## Au3Al3SeS5 (Cm)
r2SCAN+SOC results
remark: doubtful
average electron effective mass: 0.31 m_e